* a-HfO2 with a surface OH coverage of 6.7 per nm², reaction Ti(NMe2)4 → Ti(NMe2)3* + NMe2* (Ti(NMe2)4 = tetrakis(dimethylamido)titanium), 1.19 nm² cell: r2SCAN+rVV10 (remark: one patch of a glass that a learned potential made) d_TS(Ti–O) of the bond formed in the reaction 2.73 angstrom, d_TS(N–Hf) of the bond formed in the reaction 2.19 angstrom, Ti–N separation at the saddle point for the bond that breaks 3.16 angstrom, lower limit of the transition-state imaginary frequency 47 1/cm